compound  case  functional  remark  ionization potential [eV]
Ga6TeSe2S3  isolated sheet, +1.6% uniaxial strain along a shortest lattice vector  DFT (r2SCAN)  doubtful  6.23
Li3AlGa2S6  sheet  r2SCAN+rVV10  -  7.31
TiSnS4  isolated sheet  DFT (r2SCAN)  -  6.74
CaSn3O4  sheet  DFT-PBE  doubtful  5.10
hafnium(IV) selenide  isolated sheet, +2% biaxial strain in its plane  DFT-PBEsol  -  5.66
As2S3  sheet, +1% uniaxial strain in its plane, at right angles to a shortest lattice vector  HSE06@PBE  -  6.26
TaNbSe2S2I4  isolated sheet, +3% uniaxial strain in its plane, at right angles to a shortest lattice vector, other dimensions held  DFT-PBEsol  -  5.11
GeSb2Se2Te2  isolated sheet  r2SCAN+rVV10  doubtful  6.07
HfSSe  isolated sheet, -1% biaxial strain in its plane  DFT (r2SCAN)  -  6.06
Hf3S5Te  isolated sheet, +3% biaxial strain in its plane  DFT (r2SCAN)  doubtful  6.42
Ge2NBr  isolated sheet, on the lattice of Ge2NI  PW91  -  5.45
Sn2SeS  sheet, on the lattice of Ge2SeS  DFT-PBE  -  4.06
ordered AlSe0.5S0.5  isolated sheet, +3% biaxial strain in its plane  revPBE  doubtful  5.82
Mo2S3Se  sheet, +1% biaxial strain in its plane  MS2  doubtful  5.74
NbWReS6  sheet, +1% uniaxial strain in its plane, at right angles to a shortest lattice vector  DFT-PBE  -  5.72
VSeTe  isolated sheet, on the lattice of MoSeTe  DFT-PBE  doubtful  4.86
SnSSe  sheet, +2.4% uniaxial strain along a shortest lattice vector  optB88-vdW  doubtful  6.91
Sb2Te3  sheet, +1.5% biaxial strain in its plane  DFT-PBE  -  5.10
Sn2SeTe  sheet  MS2  -  4.05
BiAsSe2Te  isolated sheet, on the lattice of BiSbSe2Te  DFT-PBEsol  doubtful  5.74
Al2TeSe  sheet  DFT-PBE  doubtful  5.52
Bi2As2SeTe2S3  isolated sheet, on the lattice of Bi2Sb2SeTe2S3  r2SCAN+rVV10  doubtful  5.88
PbO  sheet, -1.5% uniaxial strain in its plane, at right angles to a shortest lattice vector  DFT-PBE  -  4.52
molybdenum(IV) selenide  isolated sheet  hybrid DFT (HSE06)  -  5.75
silicon monophosphide  isolated sheet, on the lattice of GeP  DFT-PBEsol  -  5.68
Sb4S3SeTe2  sheet, +1.2% uniaxial strain in its plane, at right angles to a shortest lattice vector  PBE+D3(BJ)  doubtful  5.09
SnO2  sheet  DFT-PBEsol  -  8.41
Ga6TeSe3S2  isolated sheet  DFT-PBE  doubtful  5.97
indium(II) sulfide  isolated sheet, +6% biaxial strain in its plane  DFT-PBE  -  6.05
ordered PtS0.5Se1.5  isolated sheet  DFT-PBEsol  doubtful  5.65
HfW2S3Se3  isolated sheet  DFT-PBEsol  doubtful  5.66
GeSSe  isolated sheet, -1.2% uniaxial strain in its plane, at right angles to a shortest lattice vector  hybrid DFT (HSE06)  doubtful  6.05